cubic germanium tetrafluoride (GeF4) (I-43m), pressure: 1 GPa; r2SCAN+D3(BJ); calculated smallest direct gap: 6.360 eV
monoclinic AlAs7Ga6InSb (Cm), -1.5% strain applied along the [001] axis; DFT-HSE06; calculated smallest direct gap: 1.123 eV